Calculated properties

Within DFT-PBEsol, tetragonal B5CSm in P4mm (+1% biaxial strain in the (001) plane) is found to have a density of states within about 0.2 eV of the Fermi level of 1.432 states/eV per atom, a spin polarisation near the Fermi level of 91.40 %, a largest spin moment on one atom of 5.509 μB, an energy relative to the unstrained cell of 2.720 meV/atom and a mean in-plane stress, positive in tension of 4.649 GPa.
Within rMS-RPBEl, tetragonal AuIn2Pd2 in I4mm (on the lattice of AuCu2In2) is found to have a density of states within about 0.2 eV of the Fermi level of 0.417 states/eV per atom.